{"compound": "Nb2Mo2CN3", "space_group": "P3m1", "system": "P = 1.5 GPa", "method": "PET-OMAD-S (machine-learned potential)", "volume [Å³ per atom]": 10.3}
{"compound": "Sc4InGaN2", "space_group": "P-6m2", "method": "BEEF-vdW", "volume [Å³ per atom]": 16.8}